Calculated properties

CuAu2 (space group Fmmm), I4mm ordering by DFT (r2SCAN) => density of states within about 0.4 eV of the Fermi level 0.272 states/eV per atom, energy relative to the I4/mmm order -0.062 meV/atom
SnAg3Pt12 (space group P4/mmm) by MACE-MPA-0 (machine-learned potential) => shear modulus (Hill average) 52.81 GPa, Young's modulus (Hill average) 144.6 GPa, elastic constant C11 230.8 GPa, elastic constant C12 158.5 GPa, elastic constant C13 163.2 GPa, elastic constant C33 229.1 GPa
CdPd2La2 (space group P4/mbm) by MACE-MPA-0 (machine-learned potential) => volume 25.3 Å³ per atom
CaAl2S4 (space group I422), +1.6% uniaxial strain along [100] by DFT (LDA) => electron effective mass 0.49 electron masses
CoBaAgH6 (space group F-43m) by M05 => calculated band gap 4.71 eV
Au3AgPd20 (space group I4/mmm), +2.4% strain applied along the [110] axis by r2SCAN+SOC => density of states within about 0.4 eV of the Fermi level 1.377 states/eV per atom
In2B3N3P2 (space group R3m) by r2SCAN+rVV10 => formation energy 0.03 eV per atom
GaIn3BSb5 (space group R3m), -2% strain applied along the [0001] axis by DFT-PBEsol => volume 29.7 Å³ per atom